Simulation summary

According to PBE+U, RuMn2Co3O8 (space group C2/m) has a maximum local spin moment of 3.930 μ_B.